Simulation summary

DFT-PBEsol run on YAgAl (P-62m) finished: V/N = 21 A^3/atom
DFT-r2SCAN run on BaSb4Sn2SrZn2 (Cm) finished: V/N = 31 A^3/atom
PET-MAD-S 1.6 (machine-learned potential) run on IrN2Sr2 (I4/mmm) finished: V/N = 19 A^3/atom
DFT-PBEsol run on Mo4Si3W (I4/mcm) finished: V/N = 14 A^3/atom
DFT-PBEsol run on PtSi2Zr2 (P4/mbm) finished: V/N = 17 A^3/atom
DFT-PBEsol run on KRbSn2S2O (C2/m) finished: V/N = 30 A^3/atom
SevenNet-l3i5 (machine-learned potential) run on PdNi2Zn3 (P4/mmm) finished: V/N = 13 A^3/atom
r²SCAN+rVV10 run on AlNi4V (C2/m) finished: V/N = 11 A^3/atom